Calculated properties

| Formula | Functional | Shortest distance across [Å] | Interface dipole [eV] |
|---|---|---|---|
| Fm-3m Cu(110)/Cmce Ta<sub>3</sub>I<sub>7</sub>(001) | r2SCAN+rVV10 | 2.52 | -0.32 |